- Pd8Au2Te (C2/m), (100) surface, 13.7 Å film: r2SCAN workfunction 5.06 eV
- TiCo2Al2 (R3m), (11-20) surface, 8.2 Å film: BLYP workfunction 3.32 eV
- (100) Cu8Ge surface (No. 139), thickness t = 11.4 Å: PBEsol workfunction 4.49 eV
- Sn2S2SeTe (No. 6), free-standing 2D crystal, 1 layer thick: PBEsol+D3(BJ) (remark: doubtful) workfunction 5.70 eV
- (100) CaPtPdGa2 surface (No. 129), thickness t = 4.1 Å: v2-sregTM workfunction 3.81 eV
- (110) TiTa2NbC4 surface (No. 123), thickness t = 8.8 Å: PBEsol workfunction 3.67 eV
- (11-20) hexagonal TaB2 surface, thickness t = 9.3 Å: r2SCAN workfunction 4.75 eV; vs measured: TaB2 (P6/mmm): work function 4.09 eV (298 K)
- (110) Pt4Cu surface (No. 87), thickness t = 8.6 Å: r2SCAN workfunction 5.45 eV
- (100) CrIr3 surface (No. 59), thickness t = 8.5 Å: r2SCAN workfunction 5.25 eV
- TiMo2, slab cut parallel to the (110) plane, thickness ≈ 11 Å, Al substituted for the outermost Ti: SOGGA workfunction 4.47 eV
- (110) Y3CoTe surface (No. 11), thickness t = 13.8 Å: HSE03 workfunction 3.16 eV
- (10-11) NiCu surface (No. 166), thickness t = 4.3 Å: PBEsol workfunction 4.94 eV